Calculated properties

Task: estimate the r2SCAN+rVV10 result for MnVW4Se12 (Amm2).
Answer: formation energy -0.56 eV per atom

Q: What does r2SCAN give for Pb2BeSi2O7 (P42/mnm)?
A: The formation energy is -2.43 eV per atom.

Task: estimate the r2SCAN result for Nb2VO3 (P4/mmm).
Answer: formation energy -2.20 eV per atom

Task: estimate the r2SCAN result for Hg3MoTe2 (P-6m2).
Answer: formation energy -0.14 eV per atom

Task: estimate the r2SCAN result for Hf3Ta3Sn2C4 (P-3m1).
Answer: formation energy -0.71 eV per atom

Q: What does r2SCAN+rVV10 give for KAsS2 (R-3)?
A: The formation energy is -0.75 eV per atom.

Task: estimate the r2SCANh result for NaLiSr8Si2S8 (C2).
Answer: formation energy -1.98 eV per atom

Task: estimate the r2SCAN result for full-Heusler Rh2MnPb.
Answer: formation energy -0.28 eV per atom

Q: What does r2SCAN give for CuHg (P4/nmm)?
A: The formation energy is 0.16 eV per atom.

Task: estimate the r2SCAN result for AuTaO4 (Cmmm).
Answer: formation energy -1.73 eV per atom

Task: estimate the r2SCAN result for CsBaZr2O6 (Fm-3m).
Answer: formation energy -3.04 eV per atom

Q: What does r2SCAN give for B11C3N10 (P-6m2)?
A: The formation energy is -1.11 eV per atom.

Task: estimate the r2SCAN result for Re2GeSi2 (I4/mmm) (spin-unpolarized).
Answer: formation energy -0.16 eV per atom

Task: estimate the r2SCAN result for Pd20Sn13 (C2).
Answer: formation energy -0.50 eV per atom

Q: What does r2SCAN give for AlNbO3 (P-62m)?
A: The formation energy is -2.92 eV per atom.

Task: estimate the r2SCAN+rVV10 result for K2Zn3Sb3 (P6_3/mcm).
Answer: formation energy -0.23 eV per atom

Q: What does r2SCAN+U give for YAl7Cr8Sb8O48 (Cmm2)?
A: The formation energy is -2.27 eV per atom.

Q: What does r2SCAN+rVV10 give for LaNbO4 (lanthanum niobate) (P2_1/c)?
A: The formation energy is -3.45 eV per atom.

Task: estimate the r2SCAN result for SrLa8ThAl2N5 (P4/mmm).
Answer: formation energy -1.02 eV per atom

Task: estimate the r2SCAN result for HgF2·H2O (P21/c).
Answer: formation energy -1.31 eV per atom

Q: What does r2SCAN+rVV10 give for Y3Ge4 (Cmcm)?
A: The formation energy is -0.90 eV per atom.

Task: estimate the r2SCAN result for BaLa22ThOTe47 (P1).
Answer: formation energy -1.62 eV per atom

Task: estimate the r2SCAN+rVV10 result for Sc3C2Cl (P-3m1).
Answer: formation energy -1.25 eV per atom

Task: estimate the r2SCAN+rVV10 result for C4N5S3 (P2_1/c).
Answer: formation energy 0.28 eV per atom